crystal & space group & method & remark & formation enthalpy [eV per atom] \\
\hline
Nb2NiGe2 & C2/m & HSE06 hybrid DFT & doubtful: it includes the strain energy of another functional's geometry & -0.54 \\
orthorhombic Cr$_5$Mn$_3$W$_4$Ge$_2$Si$_2$ & Fmm2, #42 & mBEEF & doubtful: it includes the strain energy of another functional's geometry & 0.11 \\
tetragonal Rh$_2$MgCa$_2$ & P4/mbm, #127 & r2SCAN+rVV10 & doubtful: it includes the strain energy of another functional's geometry & -0.35 \\
NiCu2 & P-3m1 & r2SCAN meta-GGA & - & 0.02 \\